Calculated properties

Calculations on the reaction MoBr2* + H* → MoBr* + HBr* on the Mo(321) surface with harmonic transition-state theory on optB88-vdW//rev-vdW-DF2 (remark: the same calculation in rev-vdW-DF2 missed its lab check on barriers; the path may rise further; only an estimate, as no saddle converged) yield a log10 of the forward reaction rate per site in s⁻¹ at unit coverages and 200 °C of -18.2, a log10 of the forward reaction rate per site in s⁻¹ at unit coverages and 300 °C of -12.3, a log10 of the forward reaction rate per site in s⁻¹ at unit coverages and 400 °C of -8.1 and a log10 of the backward rate constant in site⁻¹ s⁻¹ at 300 °C and unit coverages of 8.9. Calculations on the dissociation of adsorbed CHNC(CH3)NC into adsorbed CNC(CH3)NC and H on Ru(0001) with harmonic transition-state theory on rev-vdW-DF2 (remark: this method missed its lab check on barriers) yield a log10 of the forward rate constant in s⁻¹ at 200 °C of 10.2, a log10 of the forward rate constant in s⁻¹ at 300 °C of 10.7, a log10 of the forward rate constant in s⁻¹ at 400 °C of 11.0 and a log10 of the backward rate constant in site⁻¹ s⁻¹ at 300 °C and unit coverages of 6.7. With harmonic transition-state theory on RPBE//rev-vdW-DF2, we obtain for the dissociation of adsorbed HN(CH3)2 into adsorbed N(CH3)2 and H on Rh(111) a log10 of the forward rate constant in s⁻¹ at 200 °C of 2.4, a log10 of the forward rate constant in s⁻¹ at 300 °C of 4.3, a log10 of the forward rate constant in s⁻¹ at 400 °C of 5.8, a log10 of the backward rate constant in site⁻¹ s⁻¹ at 300 °C and unit coverages of 6.4 and a log₁₀ of the surface reaction probability per collision from the gas phase at 300 °C of -9.7. With harmonic transition-state theory on RPBE//rev-vdW-DF2, we obtain for the reaction cyclo[CH2CH2CH2CH2CH2CH2CH2CH]* → cyclo[CH2CH2CH2CH2CH2CH2CHCH]* + H* on Ir(111) a log10 of the forward rate constant in s⁻¹ at 200 °C of 10.1, a log10 of the forward rate constant in s⁻¹ at 300 °C of 10.7, a log10 of the forward rate constant in s⁻¹ at 400 °C of 11.1 and a log10 of the backward rate constant in site⁻¹ s⁻¹ at 300 °C and unit coverages of 6.2.